Computed values

cluster of 4 Bi atoms on a MoSe2 monolayer, lowest-energy isomer identified, without surface reaction | PBEsol (remark: the same calculation in r2SCAN+rVV10 missed its lab check; a cluster changed between flat and heaped in this method; the flat form isn't level) | binding energy per atom against isolated adatoms (positive if bound) 2.14 eV | energy to detach one atom as an isolated adatom 3.53 eV | binding energy per atom against free atoms (positive if bound) 2.50 eV | energy to split into adsorbed clusters of 2 and 2 atoms 3.32 eV
In_2 cluster on bare TiSi2(001) with the C54 (Strukturbericht) structure, lowest-energy isomer identified, without surface reaction | RPBE (remark: the same calculation in r2SCAN+rVV10 missed its lab check; rests on an intact structure that is metastable against reacting with the surface; the thin slab distorts; the surface is metastable, as it has a lower form) | binding energy per atom against isolated adatoms (positive if bound) 0.19 eV | energy to detach one atom as an isolated adatom 0.37 eV | binding energy per atom against free atoms (positive if bound) 2.10 eV